First-principles data

Ru(0001)-(2×2) with 0.25 ML of O in hcp sites, surface Ru atom (bonded to 9 Ru, and to O of the adsorbate; 1.2 Å below the adsorbate-free surface's top heavy atom) beside intact adsorbed SO2, at a coverage of 0.99/nm²; r2SCAN on r2SCAN+rVV10 geometries; Bader charge of Ru (ground state): 0.21 e; Bader charge of Ru (with the core hole, counting its charge): -0.10 e